Simulation summary

| compound | space group | theory | remark | energy of mixing ΔE_mix (reference states: TaVGa and TaVGe, both in space group Imma) [meV per atom] |
|---|---|---|---|---|
| Ta₄V₄Ga₃Ge | No. 10 | BEEF-vdW | doubtful: it includes the strain energy of another functional's geometry | -9.817 |